Q: What does DFT-r2SCAN give for a Ga atom (bonded to 4 O; 3.43 Å from the defect) at interstitial H (charge -1; as a hydroxyl; nearest metals Zn at 2.2 Å, Zn at 2.4 Å, In at 2.8 Å, Ga at 2.9 Å and Zn at 3.1 Å) in amorphous InGaZnO4 (remark: such values missed their lab check; a learned potential made the glass; metals trap two of the electrons, and in HSE06 such forms are almost never as stable as charge +1; includes a lasting rearrangement of the glass)?
A: The ⁷¹Ga quadrupolar coupling constant C_Q is -13.8 MHz and the ηQ is 0.35.